We ran r2SCAN on a (110) slab of VMnAl2 intermetallic (F-43m) (8.3 Å slab) (remark: doubtful) and found that its surface energy γ is 1.3 J m⁻².

We ran LDA on a (101) slab of WRh2 intermetallic (I41/amd) (7.6 Å slab) (remark: doubtful: it includes the strain energy of another functional's geometry) and found that its surface energy γ is 3.5 J m⁻².